{"compound": "ilmenite-type LiNbO3", "method": "LAK", "energy relative to the P4mm structure [meV/atom]": -42.19}